crystal	space group	theory	remark	formation energy [eV atom⁻¹]
ZnCd2Mg3Te6	P-4m2, #115	PBEsol+D3	doubtful: it includes the strain energy of another functional's geometry	-0.51